rev-vdW-DF2 run on the reaction Al(N(CH3)2)(Cp)* → Al(N(CH3)2)* + (Cp)* on Al/Sc-terminated Al3Sc(111) finished: length of the breaking Al-C bond in the transition state = 2.30 Å, TS imaginary mode frequency with a frozen slab (absolute value) = 75 1/cm, ΔZPE‡ (forward) = -0.04 eV
rev-vdW-DF2 run on reaction Al(CH3CH(CH2)CH3)3F* + TiF3* → Al(CH3CH(CH2)CH3)2F* + Ti(CH3CH(CH2)CH3)F3* on Al-terminated γ-TiAl(110) finished: length of the breaking Al-C bond in the transition state = 2.29 Å, C-Ti bond length in the transition state (forming bond) = 3.41 Å, TS imaginary mode frequency with a frozen slab (absolute value) = 311 1/cm, q_Bader(ads) at the TS = -2.36 e, ΔZPE‡ (forward) = 0.01 eV
rev-vdW-DF2 run on Al(C2H5)F2(ads) → AlF2(ads) + C2H5(ads) on mixed-terminated (Al/Rh) RhAl(110) finished: length of the breaking Al-C bond in the transition state = 2.41 Å, TS imaginary mode frequency with a frozen slab (absolute value) = 56 1/cm, q_Bader(ads) at the TS = -0.30 e, ΔZPE‡ (forward) = -0.06 eV
rev-vdW-DF2 run on reaction Al(C2H5)2(EtCp)* → Al(C2H5)(EtCp)* + C2H5* on Al/Ir-terminated IrAl(110) finished: length of the breaking Al-C bond in the transition state = 3.53 Å, TS imaginary mode frequency with a frozen slab (absolute value) = 45 1/cm, q_Bader(ads) at the TS = -0.08 e, ΔZPE‡ (forward) = -0.08 eV
rev-vdW-DF2 run on elementary step Al(C2H5)3Br* + TiBr3* → Al(C2H5)2Br* + Ti(C2H5)Br3* on Al-terminated Al3Ti(110) (remark: the barrier may be too low, as DFT didn't follow the whole path; a reactant or product has no intact minimum) finished: length of the breaking Al-C bond in the transition state = 2.62 Å, C-Ti bond length in the transition state (forming bond) = 3.19 Å, TS imaginary mode frequency with a frozen slab (absolute value) = 42 1/cm, q_Bader(ads) at the TS = -1.69 e, ΔZPE‡ (forward) = 0.03 eV
rev-vdW-DF2 run on reaction Al(C2H5)(acac)* → Al(acac)* + C2H5* on Al/Ni-terminated NiAl(110), acac: acetylacetonate finished: length of the breaking Al-C bond in the transition state = 2.84 Å, TS imaginary mode frequency with a frozen slab (absolute value) = 81 1/cm, q_Bader(ads) at the TS = 0.40 e, ΔZPE‡ (forward) = -0.01 eV
rev-vdW-DF2 run on the reaction Al(CH3)2(Cp)* → Al(CH3)(Cp)* + CH3* on Al-terminated θ-CuAl2(001) finished: length of the breaking Al-C bond in the transition state = 2.77 Å, TS imaginary mode frequency with a frozen slab (absolute value) = 44 1/cm, ΔZPE‡ (forward) = -0.03 eV
rev-vdW-DF2 run on step Al(C2H5)(ad) + H(ad) → Al(ad) + C2H6(ad) on the Al termination of RuAl(100) finished: length of the breaking Al-C bond in the transition state = 2.38 Å, C-H bond length in the transition state (forming bond) = 1.51 Å, TS imaginary mode frequency with a frozen slab (absolute value) = 1362 1/cm, q_Bader(ads) at the TS = -0.61 e, ΔZPE‡ (forward) = -0.01 eV
rev-vdW-DF2 run on reaction Al(N(CH3)2)(CH3)* → Al(N(CH3)2)* + CH3* on Mo(110) finished: length of the breaking Al-C bond in the transition state = 2.40 Å, TS imaginary mode frequency with a frozen slab (absolute value) = 145 1/cm, q_Bader(ads) at the TS = -0.17 e, ΔZPE‡ (forward) = -0.02 eV
rev-vdW-DF2 run on Al(CH3)* → Al* + CH3* on Cu(111) finished: length of the breaking Al-C bond in the transition state = 2.66 Å, TS imaginary mode frequency with a frozen slab (absolute value) = 127 1/cm, q_Bader(ads) at the TS = 0.53 e, ΔZPE‡ (forward) = -0.04 eV
rev-vdW-DF2 run on Al(CH3)3Cl* dissociation into Al(CH3)2Cl* and CH3* on Rh(211) finished: length of the breaking Al-C bond in the transition state = 2.70 Å, TS imaginary mode frequency with a frozen slab (absolute value) = 79 1/cm, q_Bader(ads) at the TS = -0.15 e, ΔZPE‡ (forward) = 0.03 eV